{"formula": "the gas-phase dissociative electron attachment e⁻ + InClBr2 → InClBr + Br⁻", "xc": "r²SCAN-D4//ωB97X-D3(BJ)", "remark": "not checked against measurements", "thermochemical threshold Eth(0 K) [eV]": -0.19}
{"formula": "the gas-phase dissociative ionization e⁻ + AlMe2 → AlMe⁺ + CH3 + 2 e⁻", "xc": "PBE0-D3(BJ)//ωB97X-D3(BJ)", "remark": "not checked against measurements", "thermochemical threshold Eth(0 K) [eV]": 9.62}
{"formula": "the gas-phase dissociative electron attachment e⁻ + CaBr → Ca + Br⁻", "xc": "r²SCAN-D4//ωB97X-D3(BJ)", "remark": "not checked against measurements", "thermochemical threshold Eth(0 K) [eV]": 0.66}
{"formula": "gas-phase electron-impact dissociative ionization e + GaH₂(NiPr₂) → GaH₂⁺ + NiPr₂ + 2e", "xc": "B2GP-PLYP-D3(BJ)//ωB97X-D3(BJ)", "remark": "not checked against measurements", "thermochemical threshold Eth(0 K) [eV]": 10.44}
{"formula": "gas-phase dissociative electron attachment e⁻ + SiMe3Cl → SiMe3⁻ + Cl", "xc": "CCSD(T)//ωB97X-D3(BJ)", "remark": "not checked against measurements", "thermochemical threshold Eth(0 K) [eV]": 4.12}
{"formula": "electron-impact ion-pair formation from gas-phase SOBr giving SO⁺ and Br⁻", "xc": "ωB97M-V//ωB97X-D3(BJ)", "remark": "not checked against measurements", "thermochemical threshold Eth(0 K) [eV]": 8.80}
{"formula": "the gas-phase ion-pair formation e⁻ + SiMe(NC4H8) → Si(NC4H8)⁺ + CH3⁻ + e⁻", "case": "ligand: pyrrolidino", "xc": "CCSD(T)//ωB97X-D3(BJ)", "remark": "not checked against measurements", "thermochemical threshold Eth(0 K) [eV]": 9.29}
{"formula": "gas-phase dissociative electron attachment e⁻ + GaH3(NMe3) → GaH2(NMe3)⁻ + H", "xc": "PBE0-D3(BJ)//ωB97X-D3(BJ)", "remark": "not checked against measurements", "thermochemical threshold Eth(0 K) [eV]": 2.94}
{"formula": "the gas-phase dissociative electron attachment e⁻ + ZrCl3(OPh) → ZrCl3 + OPh⁻", "xc": "ωB97M-V//ωB97X-D3(BJ)", "remark": "not checked against measurements", "thermochemical threshold Eth(0 K) [eV]": 1.99}
{"formula": "process CoCl₂(NH₃)(g) + e⁻ → CoCl(NH₃)(g) + Cl⁺(g) + 2e⁻", "xc": "ωB97M-V//ωB97X-D3(BJ)", "remark": "not checked against measurements", "thermochemical threshold Eth(0 K) [eV]": 16.60}
{"formula": "gas-phase ion-pair formation e⁻ + Si(NMe2)2(OH) → Si(NMe2)(OH)⁺ + NMe2⁻ + e⁻", "xc": "r²SCAN-D4//ωB97X-D3(BJ)", "remark": "not checked against measurements", "thermochemical threshold Eth(0 K) [eV]": 9.49}
{"formula": "the gas-phase ion-pair formation e⁻ + C6H5Cl → C6H4Cl⁺ (SMILES Clc1[c]cccc1) + H⁻ + e⁻", "case": "parent molecule: chlorobenzene", "xc": "B2GP-PLYP-D3(BJ)//ωB97X-D3(BJ)", "remark": "not checked against measurements", "thermochemical threshold Eth(0 K) [eV]": 12.96}
{"formula": "electron-impact ion-pair formation from gas-phase SF₅Br giving SF₅⁺ and Br⁻", "xc": "PBE0-D3(BJ)//ωB97X-D3(BJ)", "remark": "not checked against measurements", "thermochemical threshold Eth(0 K) [eV]": 8.28}
{"formula": "the gas-phase dissociative ionization e⁻ + MgF2 → MgF + F⁺ + 2 e⁻", "xc": "r²SCAN-D4//ωB97X-D3(BJ)", "remark": "not checked against measurements", "thermochemical threshold Eth(0 K) [eV]": 23.38}
{"formula": "gas-phase dissociative electron attachment e⁻ + Ir(Me-amd)(CO)2 → Ir(Me-amd)(CO)⁻ (rearranged) + CO", "case": "Me-amd: N,N'-dimethylacetamidinato", "xc": "ωB97M-V//ωB97X-D3(BJ)", "remark": "not checked against measurements", "thermochemical threshold Eth(0 K) [eV]": 1.38}
{"formula": "the gas-phase dissociative ionization e⁻ + SiF2(NH2) → SiF(NH2) + F⁺ + 2 e⁻", "xc": "r²SCAN-D4//ωB97X-D3(BJ)", "remark": "not checked against measurements", "thermochemical threshold Eth(0 K) [eV]": 22.32}